Computed values

Calculations on a Si vacancy with added H near the interface of HfSiO4 on Si(001) (3.1 Å into the Si from interface 1, the upper (001) face of Si against HfSiO4) with hybrid DFT (HSE06) (remark: one site in one model; includes a wider rearrangement of the stack; the defect moves or rebonds away from this site; not checked against measurements) yield a H binding energy at fixed charge state q = 0 (free-atom reference, positive = bound) of 1.89 eV, a H binding energy at fixed charge state q = -1 (free-atom reference, positive = bound) of 2.50 eV, a dissociation energy to release a free H atom with the Fermi level at midgap of Si (positive if bound) of 1.89 eV and a H binding energy with respect to the isolated atom, Fermi energy at the conduction-band edge of Si (positive if binding is favourable) of 2.27 eV. With HISS, we obtain for C_Si + H near the SiO₂/4H-SiC interface on the (112̄0) face (6.8 Å into the 4H-SiC from interface 1) (remark: one site in one model; not checked against measurements) a H binding energy at fixed charge state q = 0 (free-atom reference, positive = bound) of 1.79 eV, a hydrogen binding energy referenced to the isolated atom (εF = E_VBM of 4H-SiC, positive if favorable) of 3.45 eV, a H binding energy Eb (free-atom reference, positive if bound, EF at 4H-SiC midgap) of 1.79 eV and a H removal energy referenced to the free atom at EF = Ev + Eg of 4H-SiC (positive if bound) of 2.41 eV. Calculations on a V_O–H complex near the m-HfO₂(001)/a-SiO₂ interface (0.6 Å into the amorphous SiO2 from interface 1) with DFT (r2SCAN) (remark: one site in one model; not checked against measurements) yield a H binding energy at fixed charge state q = +1 (free-atom reference, positive = bound) of 3.72 eV, a H binding energy at fixed charge state q = 0 (free-atom reference, positive = bound) of 2.05 eV and a binding energy (positive if bound) relative to a free H atom (Fermi level at mid-gap of monoclinic HfO2) of 1.95 eV. With HISS, we obtain for O vacancy with added H near the amorphous ZrO₂/amorphous Al₂O₃ interface (5.4 Å into the amorphous ZrO2 from interface 1) (remark: one site in one model; not checked against measurements) a H binding energy at fixed charge state q = +1 (free-atom reference, positive = bound) of 3.43 eV. With HISS, we obtain for O vacancy with added H near the amorphous SiO₂/amorphous InGaZnO₄ interface (1.5 Å into the amorphous SiO2 from interface 2) (remark: one site in one model; includes a wider rearrangement of the stack; an unsure charge correction; the passivant doesn't stay bonded at the defect; not checked against measurements) an energy required to remove the H atom to a free atom, with the Fermi level at the VBM of amorphous InGaZnO₄ of 6.24 eV, an Eb(H) at EF = midgap of a-InGaZnO₄ (vs. free H atom, Eb > 0 means bound) of 4.47 eV and a H binding energy with EF at the conduction band edge of a-InGaZnO₄ (free-atom reference, positive = bound) of 2.69 eV. Calculations on an O vacancy with added H near the interface of Al2O3 on In-terminated InAs(001) (0.4 Å into the amorphous Al2O3 from interface 1, the upper cation-terminated (001) face of InAs against Al2O3) with hybrid DFT (HSE06) (remark: one site in one model; includes a wider rearrangement of the stack; not checked against measurements) yield a H binding energy at fixed charge state q = +1 (free-atom reference, positive = bound) of 2.96 eV. Calculations on tin on the gallium site with added hydrogen near the interface of a-Al₂O₃ on a-InGa₃Zn₂O₈ (0.7 Å into the amorphous InGa3Zn2O8 from interface 1) with DFT (r2SCAN) (remark: one site in one model; its depth differs with its charge; not checked against measurements) yield a H binding energy at fixed charge state q = +1 (free-atom reference, positive = bound) of 2.38 eV. Calculations on an N dangling bond (backed by two Si) with added H near the interface of SiO2 on Si3N4 (model 2) (2.9 Å into the amorphous Si3N4 from interface 2) with hybrid DFT (HSE06) (remark: one site in one model; a lower structure may be missing; not checked against measurements) yield a H binding energy at fixed charge state q = 0 (free-atom reference, positive = bound) of 5.16 eV, an energy required to remove the H atom to a free atom, with the Fermi level at the VBM of amorphous Si₃N₄ of 5.16 eV, an Eb(H) at EF = midgap of a-Si₃N₄ (vs. free H atom, Eb > 0 means bound) of 4.02 eV and a H binding energy with EF at the conduction band edge of a-Si₃N₄ (free-atom reference, positive = bound) of 1.80 eV. With hybrid DFT (HSE06), we obtain for a V_N–H complex near the HfO₂/GaN(0001) interface (1.5 Å into the GaN from interface 1, the Ga face, (0001), of GaN against HfO2) (remark: one site in one model; the defect moves or rebonds away from this site; includes a wider rearrangement of the stack; its depth differs with its charge; not checked against measurements) a binding energy with respect to free atomic hydrogen for a Fermi level at the GaN conduction-band edge (positive means favourable) of 1.25 eV. With DFT (r2SCAN), we obtain for V_Ga + H near the Al₂O₃/GaN(0001) interface (3.4 Å into the GaN from interface 1, the Ga face, (0001), of GaN against Al2O3) (remark: one site in one model; not checked against measurements) a H binding energy at fixed charge state q = 0 (free-atom reference, positive = bound) of 4.77 eV, a H binding energy at fixed charge state q = -1 (free-atom reference, positive = bound) of 4.96 eV, a H binding energy at fixed charge state q = -2 (free-atom reference, positive = bound) of 4.96 eV and a binding energy with respect to free atomic hydrogen for a Fermi level at the GaN conduction-band edge (positive means favourable) of 3.77 eV. With hybrid DFT (HSE06), we obtain for a Si dangling bond (backed by two Si and one O) with added H near the interface of Al2O3/SiO2 on Si(001) (0.6 Å into the Si from interface 1, the upper (001) face of Si against SiO2) (remark: one site in one model; a lower structure may be missing; this method missed its lab check) a H binding energy at fixed charge state q = 0 (free-atom reference, positive = bound) of 3.62 eV, a BE relative to gas-phase atomic H (EF − EV = 0 in Si, positive = favorable binding) of 3.42 eV, a dissociation energy to release a free H atom with the Fermi level at midgap of Si (positive if bound) of 3.62 eV and a H binding energy with respect to the isolated atom, Fermi energy at the conduction-band edge of Si (positive if binding is favourable) of 3.62 eV. With hybrid DFT (HSE06), we obtain for N on O's site with added H near the interface of amorphous Al2O3 on amorphous InGaZnO4 (6.5 Å into the amorphous InGaZnO4 from interface 1) (remark: one site in one model; includes a wider rearrangement of the stack; its depth differs with its charge; not checked against measurements) a H binding energy at fixed charge state q = +1 (free-atom reference, positive = bound) of 2.31 eV. With HISS, we obtain for carbon on the oxygen site with added hydrogen near the interface of a-HfO₂ on a-InGa₃Zn₂O₈ (6.8 Å into the amorphous InGa3Zn2O8 from interface 2) (remark: one site in one model; includes a wider rearrangement of the stack; an unsure charge correction; not checked against measurements) a H binding energy at fixed charge state q = +3 (free-atom reference, positive = bound) of 3.94 eV. With HISS, we obtain for the B_Si–H complex near the Si(001)/Si₃N₄ interface (3.8 Å into the Si from interface 1) (remark: one site in one model; not checked against measurements) a BE relative to gas-phase atomic H (EF − EV = 0 in Si, positive = favorable binding) of 3.13 eV, a dissociation energy to release a free H atom with the Fermi level at midgap of Si (positive if bound) of 2.43 eV and a H binding energy with respect to the isolated atom, Fermi energy at the conduction-band edge of Si (positive if binding is favourable) of 1.73 eV. Calculations on Si on Ga's site with added H near the interface of Al2O3 on Al0.25Ga0.75N(0001) (3.4 Å into the Al0.25Ga0.75N from interface 1, the Ga face, (0001), of Al0.25Ga0.75N against Al2O3) with HISS (remark: one site in one model; not checked against measurements) yield a binding energy with respect to free atomic hydrogen for a Fermi level at the Al₀.₂₅Ga₀.₇₅N conduction-band edge (positive means favourable) of 1.79 eV. Calculations on V_Si plus added H close to the interface between Si₄O₅N₂ and Si(001) (1.0 Å into the Si from interface 1) with HISS (remark: one site in one model; a nearby site is lower; a lower state of another sort isn't counted; the defect moves or rebonds away from this site; not checked against measurements) yield a H binding energy at fixed charge state q = -1 (free-atom reference, positive = bound) of 3.73 eV.